Calculated properties

With rev-vdW-DF2, we obtain for an ordered monolayer of the silanetriol C11H24O3Si (O-H* + R-Si(OH)3 → O-Si(OH)2R* + H2O, R = undec-10-enyl) on hydroxylated α-quartz SiO2(0001) (9.7 geminal silanols/nm²) (Γ = 3.25 molecules nm⁻², 2/cell) (remark: the silanes aren't cross-linked; includes a rearrangement of the surface) a number of gauche bonds in the tails of 0 per cell, a mean number of bonds to the surface of 1 per molecule and a mean bond length from the molecule's Si to the surface's O of 1.66 Å. Calculations on the dissociation of adsorbed CH2NHCHC into adsorbed CHNHCHC and H on Ni(111) with RPBE//rev-vdW-DF2 yield an activation barrier from the adsorbed reactant of 0.54 eV. Calculations on gallium-site lanthanum in α-gallium(III) oxide with r²SCAN with HSE06 band edges (remark: a further charge may be stable) yield a highest stable charge of 1 e and a lowest stable charge of 0.00 e. Calculations on HCO on Mo(110) with preadsorbed ethylbenzene (1.7 molecules/nm²) (1.75 nm² cell, PhEt: ethylbenzene) with RPBE//rev-vdW-DF2 (remark: the same calculation in rev-vdW-DF2 missed its lab check on clean surfaces; the search may have missed a lower arrangement of the layer) yield a formation energy (against CH4(g), H2O(g) and H2(g)) of 1.04 eV. With scalar-relativistic r²SCAN, we obtain for a two-atom system of uncharged He and Se in free space (lowest potential curve found, separated-atom asymptote set to zero) (remark: not checked against measurements) an interaction energy (0.7 Å apart) of 55.97 eV, an interaction energy (0.8 Å apart) of 32.91 eV, an interaction energy (0.9 Å apart) of 19.60 eV, an interaction energy (1 Å apart) of 11.92 eV, an interaction energy (1.1 Å apart) of 7.492 eV and an interaction energy (1.2 Å apart) of 4.939 eV. Calculations on CH3O adsorbed on Hf/N-terminated HfN(100) (1.03 nm² surface supercell) with RPBE//rev-vdW-DF2 (remark: not checked against measurements; the surface itself rearranges; the program warned about an electronic state) yield a mean formation energy per adsorbate (11.7 per nm², against CH4(g), H2O(g) and H2(g)) of 0.77 eV. Calculations on gaseous GeFI3 (name: fluorotriiodogermane) with ωB97M-V//ωB97X-D3(BJ) (remark: not checked against measurements) yield an adiabatic ionization energy of 9.53 eV and an adiabatic electron affinity of 2.54 eV. With DFT-r2SCAN, we obtain for a Zn atom (bonded to 4 O; to 5 O without the defect; 2.73 Å from the defect) at interstitial H (charge -1; as a hydroxyl; nearest metals Zn at 2.3 Å, Ga at 2.3 Å, Zn at 2.6 Å, Zn at 2.7 Å and In at 2.7 Å) in non-crystalline In–Ga–Zn oxide with [In]:[Ga]:[Zn] = 4:2:3 (remark: such values missed their lab check; a learned potential made the glass; metals trap two of the electrons, and in HSE06 such forms are almost never as stable as charge +1) a quadrupole coupling C_Q of ⁶⁷Zn of 35.1 MHz and a field-gradient asymmetry η of 0.32. With transition-state theory on CCSD(T)//PBE0-D3(BJ), we obtain for the gas-phase reaction SbH2(vinyl) → SbH + C2H4 (remark: not checked against measurements; the products need a change of spin) a log10 of the high-pressure rate constant in s⁻¹ (200 °C) of -2.6, a log10 of the high-pressure rate constant in s⁻¹ (300 °C) of 0.2 and a log10 of the high-pressure rate constant in s⁻¹ (400 °C) of 2.2. With ωB97M-V//ωB97X-D3(BJ), we obtain for the gas-phase dissociation SiH2(OEt)2⁺ → SiH2(OEt) + OEt⁺ (rearranged) (remark: not checked against measurements) a dissociation energy at 0 K of 1.66 eV. Calculations on an O atom (bonded to 1 In, 1 Ga and 1 Zn; 3.19 Å from the defect) at interstitial H (charge -1; as a hydroxyl; nearest metals Ga at 2.4 Å, In at 2.5 Å, Zn at 2.7 Å, In at 2.9 Å and In at 3.0 Å) in amorphous InGaZnO4 of low density (4.75 g/cm³) with LAK on r²SCAN geometries (remark: such values missed their lab check; a learned potential made the glass; metals trap two of the electrons, and in HSE06 such forms are almost never as stable as charge +1) yield a quadrupole coupling C_Q of ¹⁷O of 4.29 MHz. With optB88-vdW//rev-vdW-DF2, we obtain for the reaction IrCp(CO)2(g) + 1/4 CH3OH(g) → Ir(s) + CpH(g) + 9/4 CO(g) (remark: this method missed its lab check, putting depositions too far uphill) an electronic reaction energy of 1.48 eV, a reaction free energy with each gas at 1 bar (200 °C) of -0.05 eV, a reaction free energy with each gas at 1 bar (300 °C) of -0.34 eV and a reaction free energy with each gas at 1 bar (400 °C) of -0.62 eV. With r²SCAN+rVV10, we obtain for Cr(acac)3 adsorbed on hydroxylated α-Al2O3(0001), with 15.3 bridging OH per nm² (coverage 0.73 per nm², intact) a net Bader charge on the adsorbate of 0.01 e, a vacuum level shift on adsorption of -0.45 eV and a magnitude of the adsorbate's Hirshfeld spin moment of 3.01 μB. Calculations on the initial uptake of tetrakis(dimethylamido)hafnium after the inhibitor butanal (100 Pa; a full layer wherever it stays) on bare W(110) versus amorphous HfO2 with 6.7 OH per nm² (precursor at 10 Pa) with transition-state theory on optB88-vdW//r²SCAN+rVV10 (no better than guessing on published processes) (remark: r2SCAN+rVV10 missed its lab check on sticking probabilities; first steps on ideal surfaces, not a film's selectivity; one patch of a glass that a learned potential made; this approach missed its lab check on selectivity; uptake on HfO2 is rough; uptake on W(110) may be too high) yield a log10 of the uptake rate on W(110) over that on HfO2 (150 °C) of -16.1, a log10 of the uptake rate on W(110) over that on HfO2 (250 °C) of -15.1 and a log10 of the uptake rate on W(110) over that on HfO2 (350 °C) of -14.3. Calculations on a C atom (bonded to H, 2 C and Mg; one of 2 alike) of intact adsorbed MgCp2 on bare (0001)-oriented ruthenium surface (surface coverage 0.99 nm⁻²) with r²SCAN+rVV10 (remark: partly dissociated, with a bond stretched by over 18%) yield a bond length C-H of 1.09 Å, a shortest bond length C-C of 1.40 Å, a longest bond length C-C of 1.44 Å, a bond length C-Mg of 2.27 Å and a height above the adsorbate-free surface's top heavy atom of 3.4 Å. With scalar-relativistic Hartree-Fock, we obtain for a two-atom system of uncharged Ti and Ge in free space (lowest state identified, atoms colliding head-on, vs. initial relative kinetic energy) (remark: not checked against measurements) a distance of closest approach (at 1000 eV) of 0.531 Å and a distance of closest approach (at 3000 eV) of 0.3694 Å. Calculations on a ferroelectric o-phase (Pca21) Hf0.5Zr0.5O2 (001) layer between two grounded Rh (110) contacts (8 cation layers thick, ordered alloy, fcc Rh strained to match the film, abrupt interfaces, single domain, polarization relative to cubic fluorite) with LDA on r²SCAN+rVV10 geometries (remark: the same calculation in HSE06 missed its lab check) yield an electron barrier (interface that the polarization points away from) of 2.04 eV, an electron barrier (interface that the polarization points toward) of 2.13 eV, a hole barrier (interface that the polarization points away from) of 1.95 eV and a hole barrier (interface that the polarization points toward) of 1.85 eV. With DFT-r2SCAN, we obtain for a Ga atom (bonded to 5 O at 1.93 to 2.00 Å) in non-crystalline In–Ga–Zn oxide with [In]:[Ga]:[Zn] = 4:1:1 (defect-free quenched configuration #1) (remark: such values missed their lab check; a learned potential made the glass) a quadrupole coupling C_Q of ⁷¹Ga of 26.2 MHz and a field-gradient asymmetry η of 0.39. With DD-PBE0 + transition-state theory with r²SCAN prefactors, we obtain for an O vacancy in amorphous In-Ga-Zn oxide (In:Ga:Zn = 1:1:2) (162-atom sample no. 2) (remark: a learned potential made the glass; not checked against measurements) a log10 of the defect's diffusivity in cm²/s (charge +2, at 100 °C) of -20.0, a log10 of the defect's diffusivity in cm²/s (charge +2, at 200 °C) of -15.9, a log10 of the defect's diffusivity in cm²/s (charge +2, at 300 °C) of -13.4 and a log10 of the defect's diffusivity in cm²/s (charge +2, at 400 °C) of -11.6. Calculations on InGaZnO4 (R3m) with Y on 6.25% of the Ga sites (7.7×10²⁰ cm⁻³) (crystal with Ga and Zn in separate layers, periodic array of neutral dopants, at the undoped r2SCAN lattice, no spin-orbit coupling) with DFT-r2SCAN (remark: not checked against measurements) yield a dopant scattering potential for electrons (rms matrix element times cell volume, between states 0.60 Å⁻¹ apart and 1.09 eV from the band edge) of 47 eV Å³. Calculations on a missing lanthanum atom in hexagonal lanthana (net spin moment: 1 μB for charge 0, 0 μB for charge -1, metastable defect configuration for charge 0) with DFT-HSE06 (remark: the same atoms are lower as another defect; from an extrapolated curve; such values missed their lab check) yield a relaxation energy (charge 0, from the geometry of charge -1) of 1.05 eV and a Huang Rhys factor (charge 0, from the geometry of charge -1) of 41. With DFT-r2SCAN, we obtain for an O atom (bonded to 2 In and 1 Ga; 2.63 Å from the defect) at interstitial H (charge -1; as H on metal; nearest metals Ga at 1.5 Å, Ga at 2.6 Å, Ga at 2.9 Å, In at 2.9 Å and In at 3.3 Å) in a-In-Ga-O (cation ratio In:Ga = 2:1) (remark: such values missed their lab check; a learned potential made the glass; usually not the lowest form at this charge; includes a lasting rearrangement of the glass) a quadrupole coupling C_Q of ¹⁷O of 3.21 MHz and a field-gradient asymmetry η of 0.33. Calculations on antipolar orthorhombic (Pbca) HfO2 with W on 12.5% of the cation sites and charge-compensating vacancies on 6.25% of the cation sites (stress-free, Hf26W4O64 SQS supercell, one configuration) with r²SCAN+rVV10 (remark: not checked against measurements) yield an energy relative to the polar Pca21 phase of 2.1 meV per formula unit. With ωB97M-V/C-PCM//B3LYP-D4, we obtain for the aqueous cleavage of the B-O bond of B(OH)2-OPO(OH)2 (a cluster model of borophosphosilicate glass) by HF with H3O⁺ (3 further explicit waters, etchant at 1 mol/L, its parts already together, associative path) (remark: this method missed its lab check; the change with temperature is unreliable) a log10 of the Eyring rate per bond in s⁻¹ (80 °C, 1 mol/L of preassociated etchant) of 4.9.